DFT results

- Y3Zn2Al3 [Cmcm, #63], (110) face, 8.1 Å thick film: HSE06 hybrid DFT theoretical band gap 0.00 eV
- FeCo2Ni [P4mm, #99], (110) face, 5.2 Å thick film: DFT (PBEsol) theoretical band gap 0.00 eV